DFT results

crystal	symmetry	case	method	result
hexagonal Ba2TlPCl2 (11-20) surface	P-6m2, No. 187	6.7 Å thick film	PET-OMAD-S (machine-learned potential)	surface energy 0.37 J/m²
triclinic RbICl	P-1, No. 2	cesium substituting for rubidium, 1 out of 10	HSE06	substitution energy -0.08 eV
monoclinic Cs2CuAgCrTe4	Cm, No. 8	-	SevenNet-0 (machine-learned potential)	volume 32.6 Å³ per atom
hexagonal Ni5Al (10-10) surface	P-62m, No. 189	3.7 Å thick film	r2SCAN	surface energy 2.47 J/m²